DFT results

r²SCAN+rVV10 run on acetylacetone (enol) adsorbed on bare diamond(100), with symmetric dimers (2×1), coverage 0.99 per nm², intact (remark: at best metastable, as a reacted form is lower in r2SCAN+rVV10) finished: nearest adsorbate C–surface C bond distance = 1.56 Å, shortest O_ads–C_surf bond distance = 1.43 Å